According to DFT (PBE), a neutral interstitial O atom in rhombohedral ZrTiC2 (R-3m) (28-atom simulation cell, with respect to the elemental phases) has a formation energy of 1.06 eV.
According to MACE-MPA-0 (machine-learned potential), the rhombohedral CoNiSi4 (11-20) surface (R-3m) (7.5 Å thick film) has a surface energy of 1.38 J/m2.
According to SevenNet-0 (machine-learned potential), the (11-20) surface of wurtzite GaSb (P63mc) (8.8 Å film) has a surface energy of 0.32 J/m2.
According to DFT (r2SCAN), orthorhombic W2S3O3 (Fmmm) has a density of 5.648 g/cm³, a mean distance to the nearest neighbour of 2.068 Å, a lattice constant a of 7.556 Å, a lattice constant b of 8.470 Å, a lattice constant c of 9.405 Å and a mean distance from O to its 2 nearest neighbours of 1.910 Å.
At the DFT (PBEsol) level, the monoclinic TaNbP2 (010) surface (Pc) (14.1 Å thick film) shows a work function of 4.07 eV.
At the DFT (LDA) level, MoSi2-type Cr2Al shows a density of states within about 0.2 eV of the Fermi level of 0.851 states/eV per atom and a mean Fermi velocity of 2.766 10⁵ m/s.
At the PBE+D3(BJ) level, a 2D form of monoclinic AlNbN2Br2 (Pm) (2L) shows an electron affinity of 4.43 eV.
At the HSE06+D3(BJ)-ATM level, Ga5P2As2Sb (Imm2) shows a theoretical band gap of 1.29 eV.
At the DFT (r2SCAN) level, a slab cut parallel to the (010) plane of TiRuO4 (film thickness ca. 13 Å, Miller indices {110} referred to the underlying tetragonal lattice) shows a net magnetic moment of 0.33 μB/atom.
According to DFT (PBEsol), the tetragonal KAg2SbTe4 (100) surface (I-42m) (18.3 Å thick film) has an ionization energy of 4.58 eV.
At the DFT (PBE) level, orthorhombic TiVO4 (Pmn2_1) shows a lattice constant a of 3.842 Å, a lattice constant b of 3.701 Å, a lattice constant c of 9.696 Å, a density of 3.922 g/cm³, a mean distance to the nearest neighbour of 1.861 Å and a shortest distance between two atoms of 1.751 Å.
At the DFT (PBEsol) level, the (10-10) surface of CuH (P63mc) (7.3 Å film) shows a distance between the film's outermost nuclei of 6.117 Å and a shortest distance between two atoms of 1.644 Å.
At the rev-vdW-DF2 level, a sheet of alpha-AgF2 (Pbca) (1 layer) shows a formation energy of -1.04 eV/atom.
At the PET-OMat-S (machine-learned potential) level, monoclinic ZrW3Te8 (Pm) (remark: doubtful: it includes the strain energy of another functional's geometry) shows a formation energy of -0.20 eV/atom.
At the PBE+D3(BJ) level, monoclinic SnPtSe4 (P2/m) shows a volume of 22.4 Å³/atom.
At the DFT (PBE) level, Hg substituting for Cu in CuZn2InSe4 (I-42m) (1 in 4) shows a theoretical gap between filled and empty levels of 0.000 eV.
According to DFT (PBEsol), Si substituting for Sb in rhombohedral Sb (R-3m) (1 in 32) has a substitution energy of 0.64 eV.
According to r2SCAN+rVV10, a substitutional Cr impurity at the Sn site in ilmenite-type MnSnO3 (1 of 8 replaced) has a net spin moment of the cell of 2 μB and a largest spin moment on one atom of 4.142 μB.
According to PET-MAD-S 1.6 (machine-learned potential), a neutral N vacancy (next to 3 Hf and 3 Nb) in Hf2NbMoN4 (P-6m2) (32-atom cell, from the pure elements) has a formation energy of 2.88 eV.
According to r2SCAN+D3(BJ), hexagonal WSSe (P-6m2) has a lattice constant a of 3.230 Å and a lattice constant c of 25.51 Å.
According to DFT (PBE), the rhombohedral Al2O3 (11-20) surface (R-3) (4.8 Å thick film) has an ionization energy of 6.90 eV.
According to DFT (PBE), rhombohedral CdZnSn2O6 (R3) has a volume of 12.9 Å³/atom.
At the DFT (PBE) level, monoclinic GaAlSeS2 (Cm) (remark: doubtful) shows a hole mass (harmonic mean over directions) of 0.890 m_e.
According to PBE+D3(BJ), orthorhombic WMo2ReS8 (Pmm2) has a lattice constant a of 3.138 Å, a lattice constant b of 12.07 Å and a lattice constant c of 5.458 Å.